compound  symmetry  theory  bulk modulus B [GPa]
Al1 Ge3 Y4  Pmm2  r2SCAN  81